DFT results

r²SCAN+rVV10 gives bcc Ta(111) on top of rhombohedral Al2O3(0001) a d_min (film–substrate) of 2.29 Å and a dipole-induced potential shift at the interface of 1.02 eV.
r²SCAN+rVV10 with HSE06 band edges gives Fm-3m Rh(111) on R-3c Al2O3(0001), fit 3 (remark: this method failed a lab check: a barrier's change between two metals on one substrate) a φBn of 5.53 eV and a φBp of 2.66 eV.
r²SCAN+rVV10 predicts that fluorite CaF2(110) on top of perovskite YScO3(100) has an interfacial work of separation of 1.25 J/m², a d_min (film–substrate) of 2.24 Å and a dipole-induced potential shift at the interface of -1.47 eV.
r²SCAN+rVV10 predicts that cubic BaTe(100) on top of orthorhombic Sr2Si(100) has an interfacial work of separation of 0.726 J/m², a d_min (film–substrate) of 3.17 Å and a dipole-induced potential shift at the interface of 0.432 eV.
r²SCAN+rVV10 with HSE06 band edges gives the hexagonal Zn(0001)/orthorhombic AlGaN2(010) [wurtzite (10-10)] interface (remark: this method failed a lab check: a barrier's change between two metals on one substrate) a φBn of 2.01 eV and a φBp of 2.38 eV.
r²SCAN+rVV10 with HSE06 band edges predicts that the AuCu3-type TmIn3(110)/cubic ZnS(110) interface (remark: this method failed a lab check: a barrier's change between two metals on one substrate; 4f levels left out) has a φBn of 1.21 eV and a φBp of 2.19 eV.
r2SCAN predicts that NiSb deposited on BeTe(110) has an energy per unit interface area of 0.973 J/m².
r²SCAN+rVV10 gives P42/nmc ZrO2(100) on Cmc21 Bi2GeO5(100) an interfacial work of separation of 1.61 J/m², a d_min (film–substrate) of 2.11 Å and a dipole-induced potential shift at the interface of -1.41 eV.
r²SCAN+rVV10 gives Fm-3m NaCl(110) on P21/c SrNb2O6(010), fit 2 an interfacial work of separation of 0.763 J/m², a d_min (film–substrate) of 2.28 Å and a dipole-induced potential shift at the interface of 0.190 eV.
r²SCAN+rVV10 gives hexagonal LaGa2(10-12) on top of rock-salt LiF(100) (remark: this method failed a lab check: work of separation) an interfacial work of separation of 0.454 J/m².
r²SCAN+rVV10 predicts that I-42d CuGaSe2(110) on F-43m AlAs(110) has an interfacial work of separation of 1.51 J/m², a d_min (film–substrate) of 2.35 Å and a dipole-induced potential shift at the interface of 0.0576 eV.
r²SCAN+rVV10 gives cubic NaCl(100) on top of orthorhombic RbO(011) an interfacial work of separation of 0.206 J/m², a d_min (film–substrate) of 2.30 Å and a dipole-induced potential shift at the interface of 0.982 eV.
r2SCAN predicts that CuAl2SiBS7 (P31, no. 144) has a formation energy of -0.7 eV per atom.
r²SCAN+rVV10 gives WSSe on PtSTe a binding energy between the layers of 16.0 meV Å⁻², an interlayer separation of 3.74 Å and an interface dipole (ID) of -0.00341 eV.
r²SCAN+rVV10 gives fcc Al(111) on top of rhombohedral CdCl2(0001) a d_min (film–substrate) of 3.51 Å and a dipole-induced potential shift at the interface of 0.0350 eV.
r²SCAN+rVV10 with HSE06 band edges gives F-43m BeS(110) on P-4m2 AlInP2(100) [zincblende (110)] a valence band offset of the film with respect to the substrate of -1.66 eV and a conduction band offset of the film with respect to the substrate of 0.228 eV.